SC16 CuCl, hole transport by HSE06 with spin–orbit coupling → highest power factor over relaxation time (300 K) 17 ×10¹⁰ W/(m K² s), highest power factor over relaxation time (600 K) 32 ×10¹⁰ W/(m K² s), highest power factor over relaxation time (900 K) 38 ×10¹⁰ W/(m K² s)